At the RPBE on rescaled r2SCAN geometries level, the V_N–C complex in Ta4N5 in I4/m (the lowest of the inequivalent N sites, C next to 5 Ta) (remark: not checked against measurements) shows an interstitial C–vacancy binding energy without zero-point correction (positive = attractive) of 4.45 eV and an Eb(C–vacancy) for interstitial C (positive = bound, incl. r²SCAN ZPE) of 4.47 eV.